Q: What does r2SCAN meta-GGA give for the (010) face of orthorhombic Zr₃GaO [Cmcm]?
A: The surface energy γ is 1.62 J/m².

Q: What does HSE06 hybrid DFT give for trigonal SiBCP [P3m1]?
A: The net magnetization is 0.00 Bohr magnetons per atom.

Task: estimate the HSE06 hybrid DFT result for tetragonal SrMnBiH [P4/nmm].
Answer: calculated VBM–CBM gap 0.87 eV

Q: What does r2SCAN+rVV10 give for orthorhombic Ca₅Al₆ [Cmmm]?
A: The crystal density is 2.12 g/cm^3, the decomposition energy ΔEd (compound minus competing phases) is 48 meV/atom, the cohesive energy (E_coh) is 3.32 eV/atom and the density of states at the Fermi level is 0.43 per eV per atom.

Task: estimate the r2SCAN meta-GGA result for Ti3Si [P63/mmc].
Answer: second-largest principal plasma energy ħω_p as a fraction of the largest 0.72, solar absorptance of a flat surface 41 %, light transmittance τv of a layer of thickness 200 nm under daylight illumination 0.00 %, −Re(ε)/Im(ε) at a wavelength of 555 nm 0.07, reflectivity at 555 nm 58 % and difference in %R between polarizations (λ = 555 nm) 2 points

Task: estimate the Boltzmann equation in PET-MAD, on a structure that the potential relaxed and DFT didn't result for Sr5Cu6O14 [P-1] (temperature: 300).
Answer: relative coherence contribution to the lattice thermal conductivity at 300 K (BTE, machine-learned potential) 17.53 %, proportion of heat-carrying phonon scattering due to 4-phonon interactions at 300 K (Peierls-Boltzmann equation, machine-learning force field) 8.0 %, phonon mean-free-path at a normalised accumulated thermal conductivity of 0.5 at 300 K (Peierls–Boltzmann equation, ML interatomic potential) 15.8 nm, κL along a at 300 K (MLIP, BTE) 2.52 W/m·K, MLIP-BTE κl ∥ b at 300 K 1.43 W/m·K and lattice thermal conductivity along the c axis at 300 K (BTE, MLIP) 2.18 W/m·K

Task: estimate the r2SCAN meta-GGA result for rhombohedral CsAu₃ [R3̄m].
Answer: second-largest principal plasma energy ħω_p as a fraction of the largest 1, solar absorptance of a flat surface 42 %, −Re(ε)/Im(ε) at a wavelength of 1550 nm 6.69, reflectivity at 1550 nm 84 % and difference in %R between polarizations (λ = 1550 nm) 39 points

Task: estimate the r2SCAN meta-GGA result for trigonal CaZn₂Al₂Ge₂ [P3̄m1].
Answer: formation energy from the elements -0.32 eV/atom

Task: estimate the r2SCAN meta-GGA result for the (101̄7) face of rhombohedral Hf₄CN₃ [R3̄m].
Answer: work function Φ 3.36 eV

Q: What does r2SCAN meta-GGA give for tetragonal ScRu₂Ge₂ [I4/mmm]?
A: The bulk modulus is 156 GPa.

Q: What does optB86b-vdW give for tetragonal GeF₄ [I4/mmm]?
A: The crystal density is 4.10 g/cm^3 and the decomposition energy ΔEd (compound minus competing phases) is 26 meV/atom.
As measured, GeF4 (phase not stated) has a density of 3.148 g/cm³ (78 K).

Task: estimate the r2SCAN+U result for trigonal Mn₂PdO₆ [P3̄1m].
Answer: calculated VBM–CBM gap 0.50 eV